Computed values

At the DFT (PBEsol) level, the (110) surface of antifluorite Mg2Sn [Fm-3m] (11.9 Å film) (remark: doubtful) shows a D(E) averaged from about 0.2 eV below to about 0.2 eV above E_F of 0.061 states/eV per atom. According to SevenNet-0+D3(BJ) (machine-learned potential), a sheet of delta-GaSe [P63mc] (2 layers) has a cleavage energy E_cl of 0.31 J/m². According to r2SCAN meta-GGA, a (11-20) slab of BaAgAs [P63/mmc, No. 194] (6.8 Å thick film) has an IP of 3.66 eV. According to DFT (PBE), a (001) film of CoPt (about 9 Å thick ({10-10} on the underlying hexagonal axes)) has a D(E) averaged from about 0.2 eV below to about 0.2 eV above E_F of 1.255 states/eV per atom, a DOS spin polarization near E_F of -66.62 % and a maximum local spin moment of 1.963 μB. According to MACE-MPA-0+D3(BJ) (machine-learned potential), a neutral V(O) center in otavite (cadmium(II) carbonate) (30-atom supercell, elemental reference states) has an E_form of 4.91 eV. At the r2SCAN+D3(BJ) level, the (001) surface of LiAlSi [P4/nmm] (6.6 Å film) shows an IP of 3.19 eV. At the DFT (PBE) level, the (100) surface of Hf4ZnSi [I422] (6.6 Å film) shows a mean NN distance of 2.708 Å, a distance between the top and bottom atomic planes of the slab of 4.791 Å and a min. internuclear distance of 2.631 Å. At the DFT (PBE) level, a neutral O(i) center in ordered In1.5Al0.5O3 [R3, No. 146] (40-atom supercell, elemental reference states) shows an E_form of 2.09 eV.